DFT results

Formula & Case & Method & Remark & Result \\
\hline
Co_3/θ-TaN(0001):NH (1 ML, on the next N sites) & lowest flat-lying form & DFT (PBEsol) & an idealized termination & minimum intra-cluster Co-Co bond length 2.36 angstrom; minimum distance to surface N atoms 1.87 angstrom; total Bader charge of the cluster 0.91 e; net spin magnetization of the cluster by Hirshfeld partitioning 1.2 μ_B; adhesion energy relative to the free cluster frozen in its supported geometry (positive = bound) 7.49 eV \\
Co_5 cluster on the clean NiAl(110) surface & lowest flat-lying form & r2SCAN+rVV10 & - & minimum intra-cluster Co-Co bond length 2.42 angstrom; minimum distance to surface Ni atoms 2.28 angstrom; total Bader charge of the cluster -1.17 e; net spin magnetization of the cluster by Hirshfeld partitioning 10.0 μ_B; adhesion energy relative to the free cluster frozen in its supported geometry (positive = bound) 10.20 eV \\
2-atom Co cluster on TiN(111) terminated by a complete F layer at the positions of the next N layer & lowest heaped or upright form & r2SCAN+rVV10 & an idealized termination & minimum intra-cluster Co-Co bond length 2.14 angstrom; minimum distance to surface F atoms 2.18 angstrom; total Bader charge of the cluster 0.52 e; net spin magnetization of the cluster by Hirshfeld partitioning 4.5 μ_B; adhesion energy relative to the free cluster frozen in its supported geometry (positive = bound) 0.76 eV \\